DFT results

crystal, space group, case, functional, remark, result
Mo(110)-(2×1) with 0.5 ML of O in threefold hollow sites, -, "reacted RuO4 (split into O3Ru (on Mo) and O (on Mo)), surface coverage 0.89 nm⁻²", r2SCAN on r2SCAN+rVV10 geometries, other products may be lower, work function with the adsorbate present 5.68 eV
"hydrogen-terminated silicon (100) (2×1, one hydrogen per dimer atom) compared to amorphous SiO2 with 4.1 OH groups per square nanometer", -, "initial uptake of (1-ethyl-1,4-cyclohexadiene)(ethylbenzene)ruthenium with no inhibitor, at 10 Pa precursor", transition-state theory on optB88-vdW//r2SCAN+rVV10 (no better than guessing on published processes), "r2SCAN+rVV10 missed its lab check on sticking probabilities; first steps on ideal surfaces, not a film's selectivity; one patch of a glass that a learned potential made; the limits are for a further step that takes 1 s or no time; the reference surface relaxed to a lower form; the slab has a lower form; this approach missed its lab check on selectivity; uptake on H-terminated Si is rough; uptake on SiO2 is rough", "lower bound on log10 of the ratio of the uptake rate on H-terminated Si to that on SiO2 at 250 °C -4.0; lower bound on log10 of the ratio of the uptake rate on H-terminated Si to that on SiO2 at 350 °C -4.6; log10 uptake rate ratio (H-terminated Si/SiO2, 250 °C, upper bound) 0.5; log10 uptake rate ratio (H-terminated Si/SiO2, 350 °C, upper bound) 1.2"
Sb adatom on free-standing monolayer black phosphorus, -, -, HSE06, not checked against measurements, binding energy of the free neutral atom to the sheet (positive if bound) 0.56 eV
ferroelectric LiNbO3, #161, In substitutional on Li, r2SCAN with HSE06 band edges, a further charge may be stable, most positive stable charge state 2 e; lower limit of the stable charge states 1 e
"hydroxylated monoclinic HfO2(-111), with 2.3 terminal OH and 2.3 bridging OH per nm²", -, "band of the umbrella of CH3 bonded to O (3 modes per cell) at the reacting site after the step O-H* + Hf(OMe)4 → O-Hf(OMe)3* + MeOH, 1.3 nm² cell", rev-vdW-DF2, such values missed their lab check in r2SCAN+rVV10; the product may have lower forms, ω_harm (intensity-weighted mean) 1414 cm⁻¹
Si-I, -, "C-vacancy complex, charge -1, spin 1/2, about Cs symmetry, nucleus: Si with 3 Si at 2.37 to 2.49 Å, 3.66 Å from the atom with the most spin, mean of 2 alike", DD-PBE0 on HSE06 geometries, the isotropic part lacks core polarization, ²⁹Si isotropic hyperfine coupling constant -30.5 MHz; silicon-29 dipolar hyperfine coupling constant (A∥ − A_iso)/2 -1.94 MHz
CH3CH2CH2CH3* → CH3CH2CH2CH2* + H* on Ru/Si-terminated RuSi(110) with the CsCl structure, -, -, optB88-vdW//rev-vdW-DF2, not checked against measurements, ΔEr (each adsorbed species calculated separately) 0.59 eV
gas-phase dissociative ionization e⁻ + SbCl2(NHMe) → SbCl2⁺ + NHMe + 2 e⁻, -, -, PBE0-D3(BJ)//ωB97X-D3(BJ), not checked against measurements, thermodynamic threshold energy at 0 K 10.86 eV
gas-phase dissociative ionization e⁻ + ZrF(NMe2) → ZrF⁺ + NMe2 + 2 e⁻, -, -, CCSD(T)//ωB97X-D3(BJ), not checked against measurements; a ground state's spin is unsure, thermodynamic threshold energy at 0 K 10.64 eV
NbAu2, #191, -, r2SCAN + spin-orbit coupling, not checked against measurements; the phonons aren't converged; the lattice has imaginary phonons at 295 K in one or more functionals, "(ρ₀λ)_a, constant mean free path 32.2 ×10⁻¹⁶ Ω m²; c-axis ρ₀λ figure of merit in the constant-mean-free-path approximation 9.22 ×10⁻¹⁶ Ω m²; directionally averaged resistivity–mean free path product, constant-λ approximation 17.6 ×10⁻¹⁶ Ω m²"
reaction Sc(Me-amd)3(g) + 2 [AlCl3]2(g) + 4 H2(g) → Al3Sc(s) + Al(Me-amd)Cl2(g) + 2 CH3CHNCH3(g) + 2 HCN(g) + 10 HCl(g), -, "Me-amd: N,N'-dimethylacetamidinate", optB88-vdW//rev-vdW-DF2, "this method missed its lab check, putting depositions too far uphill", ZPE-uncorrected reaction energy (electronic energies only) 17.89 eV; reaction free energy at 200 °C with each gas at 1 bar 11.64 eV; reaction free energy at 300 °C with each gas at 1 bar 10.45 eV; reaction free energy at 400 °C with each gas at 1 bar 9.27 eV
TS2 for cleavage of the Si–N bond of Si(NH2)F2–NHSiH3 (silicon nitride cluster model) by aqueous H3PO4, -, "3 further explicit waters, etchant at 1 mol/L, associative path; at this point: Si-O forms", ωB97M-V/SMD//B3LYP-D4, -, Wiberg bond index of the Si–N bond to the leaving group 0.72; q_IAO(central Si) 1.89 e; leaving-nitrogen IAO charge -1.18 e; Wiberg bond index of the forming Si–O bond 0.09
HfO2 (polar orthorhombic Pca2₁) doped with Mg on 9.38% of the cation sublattice and charge-balanced by vacancies on 4.69% of O sites, -, "unstressed, one Hf29Mg3O61 special quasi-random structure, single-domain, long axis labelled 1, positive 3 along the polarization relative to the fluorite parent phase", r²SCAN, not checked against measurements, elastic stiffness constant C11 331 GPa; elastic stiffness constant C22 377 GPa; elastic stiffness constant C33 379 GPa; elastic stiffness constant C23 122 GPa; elastic stiffness constant C13 102 GPa; elastic stiffness constant C12 130 GPa
SiCH3* → CH3* + Si* on the Al-terminated θ-CuAl2(001) surface, -, -, r2SCAN+rVV10//rev-vdW-DF2, not checked against measurements, ΔEr (each adsorbed species calculated separately) -0.13 eV
Y dissolved interstitially in amorphous silicon nitride SiN:H with 20% H, -, "q = +1 e, averaged over the simulation cells", DD-PBE0 on r2SCAN geometries, not checked against measurements; the glass is a bond-switching model; a lower path may be missing, barrier for 10 Å migration out of its deepest site 4.05 eV
the gas-phase ion-pair formation e⁻ + Si(OMe) → Si⁻ + OCH3⁺ (rearranged) + e⁻, -, -, PBE0-D3(BJ)//ωB97X-D3(BJ), not checked against measurements, thermodynamic threshold energy at 0 K 10.30 eV